DFT results

When intermetallic IrCoAl2(110) in #225 (slab thickness = 8.3 Å) is calculated with GGA-PBEsol, the mean NN distance is 2.480 Å, the separation of the film's two opposite outermost atomic planes is 6.395 Å and the minimum distance between any two atoms is 2.430 Å.
We ran GGA-PBEsol on intermetallic BiPd(10-10) in #194 (slab thickness = 7.4 Å) and found that its mean NN distance is 2.775 Å, its separation of the film's two opposite outermost atomic planes is 5.846 Å and its minimum distance between any two atoms is 2.772 Å.
We ran PBE+D3(BJ) on a sheet of AsP in #5 (1L nanosheet) and found that its mean NN distance is 2.305 Å, its thickness between the outermost atoms is 2.401 Å, its unit-cell parameter a is 4.452 Å and its cell length b is 10.56 Å.
When TiSiC2(11-20) in #156 (slab thickness = 6.5 Å) is calculated with GGA-PBE, the mean NN distance is 1.873 Å, the separation of the film's two opposite outermost atomic planes is 5.091 Å and the minimum distance between any two atoms is 1.797 Å.
We ran GGA-PBE on the (110) surface of Fe2CoPd in P4/mmm (7.8 Å film) and found that its mean NN distance is 2.469 Å, its separation of the film's two opposite outermost atomic planes is 5.909 Å and its minimum distance between any two atoms is 2.390 Å.
When intermetallic ThBi2(100) in #129 (slab thickness = 6.8 Å) is calculated with r²SCAN, the mean NN distance is 3.231 Å, the separation of the film's two opposite outermost atomic planes is 4.756 Å and the minimum distance between any two atoms is 3.179 Å.
When the (11-20) surface plane of Nb2C (niobium carbide) in #164 (slab thickness = 4.7 Å) is calculated with GGA-PBEsol, the mean NN distance is 2.087 Å, the separation of the film's two opposite outermost atomic planes is 2.944 Å and the minimum distance between any two atoms is 2.057 Å.
When the (001) surface of YNbO4 in P2/c (10.5 Å film) is calculated with GGA-PBEsol, the mean NN distance is 1.940 Å, the separation of the film's two opposite outermost atomic planes is 9.874 Å and the minimum distance between any two atoms is 1.831 Å.
We ran r²SCAN on intermetallic AgCuSn(001) in #139 (slab thickness = 12.6 Å) and found that its mean NN distance is 2.704 Å, its separation of the film's two opposite outermost atomic planes is 9.981 Å and its minimum distance between any two atoms is 2.674 Å.
When a sheet of ordered AlSe0.5S0.5 in #160 (number of layers: 3) is calculated with PBE+D3(BJ), the mean NN distance is 2.385 Å, the thickness between the outermost atoms is 20.80 Å and the mean spacing of neighbouring layers is 7.989 Å.
When the (11-20) surface plane of InGaSe3 (indium gallium selenide) in #161 (slab thickness = 10.2 Å) is calculated with GGA-PBE, the mean NN distance is 2.464 Å, the separation of the film's two opposite outermost atomic planes is 10.02 Å and the minimum distance between any two atoms is 2.367 Å.
When a sheet of 1T-HfS2 in #164 (number of layers: 2) is calculated with PBE+D3(BJ), the mean NN distance is 2.543 Å, the thickness between the outermost atoms is 8.704 Å and the mean spacing of neighbouring layers is 5.790 Å.
When BeZnSnGeP4(100) in #82 (slab thickness = 5.4 Å) is calculated with GGA-PBEsol, the mean NN distance is 2.246 Å, the separation of the film's two opposite outermost atomic planes is 5.206 Å and the minimum distance between any two atoms is 2.118 Å.
We ran GGA-PBE on intermetallic TaW(010) in #74 (slab thickness = 6.8 Å) and found that its mean NN distance is 2.751 Å, its separation of the film's two opposite outermost atomic planes is 4.515 Å and its minimum distance between any two atoms is 2.722 Å.
We ran GGA-PBE on a sheet of WMoTe2S2 and found that its mean NN distance is 2.517 Å, its thickness between the outermost atoms is 3.917 Å, its unit-cell parameter a is 3.367 Å, its cell length b is 5.758 Å, its mean bond length at the Te site for 3-fold coordination is 2.751 Å and its mean bond length at the S site for 3-fold coordination is 2.414 Å.
When ordered NbW0.5Mo0.5(010) in #35 (slab thickness = 6.9 Å) is calculated with GGA-PBE, the mean NN distance is 2.743 Å, the separation of the film's two opposite outermost atomic planes is 4.639 Å and the minimum distance between any two atoms is 2.701 Å.